{"compound": "hexagonal molybdenum mononitride (10-10) deposited on cubic niobium iron antimonide (100)", "method": "r2SCAN+rVV10", "shortest interatomic distance across the interface [Å]": 1.95, "dipole-induced potential shift at the interface [eV]": 0.21}
{"compound": "hexagonal lithium nitride (11-20) deposited on orthorhombic zinc orthostannate (001) [spinel (100)]", "method": "r2SCAN+rVV10", "interface separation energy [J/m2]": 2.12, "shortest interatomic distance across the interface [Å]": 1.83, "dipole-induced potential shift at the interface [eV]": -1.79}
{"compound": "hexagonal SrAs(10-10)/tetragonal germanium dioxide (110) heterojunction", "method": "r2SCAN+rVV10 with HSE06 band edges", "valence band step from GeO2 to SrAs [eV]": 3.12, "conduction band step from GeO2 to SrAs [eV]": -0.06}
{"compound": "cubic palladium(100)/orthorhombic bismuth metasilicate (110) contact", "method": "r2SCAN+rVV10 with HSE06 band edges", "remark": "this method failed a lab check: a barrier's change between two metals on one substrate", "p-type Schottky barrier [eV]": 1.82}
{"compound": "a-Pr0.6Sc0.4O1.5/4H-SiC interface", "method": "r2SCAN with hybrid band edges", "remark": "a learned potential made the glass; this method failed a lab check: barrier for electrons; 4f levels left out", "conduction-edge offset (Pr0.6Sc0.4O1.5 minus 4H-SiC) [eV]": 0.235}
{"compound": "cubic LaPb3(110) deposited on orthorhombic Ca3AsN(100)", "method": "r2SCAN+rVV10", "shortest interatomic distance across the interface [Å]": 2.35, "dipole-induced potential shift at the interface [eV]": 2.37}
{"compound": "tetragonal iridium oxide (101)/tetragonal InPS4(100) contact", "method": "r2SCAN+rVV10 with HSE06 band edges", "remark": "this method failed a lab check: a barrier's change between two metals on one substrate", "n-type Schottky barrier [eV]": 2.40, "p-type Schottky barrier [eV]": 1.06}
{"compound": "cubic iridium(110) deposited on rhombohedral sodium lutetium sulfide (10-14)", "method": "r2SCAN+rVV10", "shortest interatomic distance across the interface [Å]": 2.34, "dipole-induced potential shift at the interface [eV]": 1.42}
{"compound": "crystalline MoZrC2 on amorphous Al2O3 with 4.5 O/nm² between them", "method": "r²SCAN", "remark": "a learned potential made the glass", "metal work function after separation from the dielectric [eV]": 4.854}
{"compound": "tetragonal cadmium germanium arsenide (101)/hexagonal silicon nitride (11-20) heterojunction", "method": "r2SCAN+rVV10 with HSE06 band edges", "valence band step from Si3N4 to CdGeAs2 [eV]": 0.64, "conduction band step from Si3N4 to CdGeAs2 [eV]": -4.69}
{"compound": "silicon(111) with a Ru2Si overlayer, with segregated Mo", "method": "r²SCAN", "specific interface energy γi [J/m2]": 0.19}
{"compound": "tetragonal Nb4N5(001) deposited on tetragonal barium hydride iodide (001)", "method": "r2SCAN+rVV10", "remark": "this method failed a lab check: work of separation", "interface separation energy [J/m2]": 0.39}